Computed values

[HSE06 hybrid DFT] NpO₅I (Pna2₁, No. 33): calculated band gap = 3.95 eV
[HSE06 hybrid DFT] AuRbBrCl₂ (C2/m, No. 12): calculated band gap = 1.14 eV